First-principles data

Cs2PbZnBr6 [Fm-3m]
functional: r2SCAN+rVV10
normalized first moment of the occupied Zn 3d projected density of states about the VBM: -6.17 eV
number of electrons in occupied 4p states per Br atom: 5.6
normalized first moment of the occupied Br 4p projected density of states about the VBM: -1.79 eV

Au2CeCs2Se4 [No. 12]
functional: r2SCAN+rVV10
normalized first moment of the occupied Au 5d projected density of states about the VBM: -3.75 eV
number of electrons in occupied 4p states per Se atom: 4.7
normalized first moment of the occupied Se 4p projected density of states about the VBM: -2.63 eV

AuTl2AsS4 [No. 11]
functional: r2SCAN+rVV10
normalized first moment of the occupied As 4s projected density of states about the VBM: -12.97 eV
number of electrons in occupied 4p states per As atom: 2.8
number of electrons in occupied 3p states per S atom: 4.5
normalized first moment of the occupied S 3p projected density of states about the VBM: -2.52 eV

La2AgSbS5 [Cmc21]
functional: DFT (r2SCAN)
normalized first moment of the occupied Sb 5s projected density of states about the VBM: -8.42 eV
number of electrons in occupied 5p states per Sb atom: 2.4
number of electrons in occupied 3p states per S atom: 4.7
normalized first moment of the occupied S 3p projected density of states about the VBM: -3.04 eV

VTl3Se4 [No. 217]
functional: r2SCAN+rVV10
normalized first moment of the occupied Se 4p projected density of states about the VBM: -1.59 eV

Np2YTl3Se6 [No. 12]
functional: r2SCAN+rVV10
normalized first moment of the occupied Np 5f projected density of states about the VBM: -0.77 eV
number of electrons in occupied 4p states per Se atom: 4.5
normalized first moment of the occupied Se 4p projected density of states about the VBM: -2.99 eV

CsRbNbCl6 [P-31c]
functional: r2SCAN+rVV10
normalized first moment of the occupied Cl 3p projected density of states about the VBM: -3.77 eV

Cs2PaI4Br2 [C2/m]
functional: r2SCAN+rVV10
normalized first moment of the occupied I 5p projected density of states about the VBM: -2.67 eV
number of electrons in occupied 4p states per Br atom: 5.3
normalized first moment of the occupied Br 4p projected density of states about the VBM: -3.34 eV

K2Sb2TeSe3 [No. 1]
functional: r2SCAN+rVV10
normalized first moment of the occupied Te 5s projected density of states about the VBM: -10.21 eV
number of electrons in occupied 5p states per Te atom: 4.6
normalized first moment of the occupied Te 5p projected density of states about the VBM: -1.53 eV
number of electrons in occupied 4p states per Se atom: 4.7
normalized first moment of the occupied Se 4p projected density of states about the VBM: -1.90 eV

chalcopyrite GaCuTe2
functional: r2SCAN+rVV10
normalized first moment of the occupied Te 5s projected density of states about the VBM: -11.91 eV
number of electrons in occupied 5p states per Te atom: 4.4
normalized first moment of the occupied Te 5p projected density of states about the VBM: -3.45 eV

Cd2GeCl6 [No. 162]
functional: r2SCAN+rVV10
normalized first moment of the occupied Cl 3p projected density of states about the VBM: -2.68 eV

HgCsSiTe3 [No. 12]
functional: r2SCAN+rVV10
normalized first moment of the occupied Te 5s projected density of states about the VBM: -10.54 eV
number of electrons in occupied 5p states per Te atom: 4.6
normalized first moment of the occupied Te 5p projected density of states about the VBM: -1.87 eV